{"formula": "a Ge dangling bond (backed by two Ge and one Si) near the interface of SiO2 on relaxed Si0.25Ge0.75(001)", "case": "0.5 Å into the Si0.25Ge0.75 from interface 2, total charge +1, reaction: Ge-H + H in a bond of the channel → bare Ge + H2", "xc": "DFT-r2SCAN", "remark": "one path at one site in one model; the same calculation in HSE06 missed its lab check", "energy of the reaction's starting state measured from an isolated uncharged dangling bond, H2 in vacuum and a hole at the Si0.25Ge0.75 valence-band top [eV]": -0.02, "transition state energy (ETS) with respect to the isolated neutral DB, gaseous H2 and a hole at the Si0.25Ge0.75 valence band edge [eV]": 1.30, "product-state energy referenced to the neutral dangling bond alone, gaseous H2 and a hole at the valence band edge of Si0.25Ge0.75 [eV]": 0.72}